Simulation summary

compound	case	theory	remark	net spin moment (charge state +2) [μB]	largest Hirshfeld spin of one atom, on Si (charge state +2) [μB]
O on C's site with added H near the interface of SiO2 on the polar faces of 4H-SiC	4.2 Å into the 4H-SiC from interface 1, the Si face, (0001), of 4H-SiC against SiO2	HSE06	one site in one model	1	0.42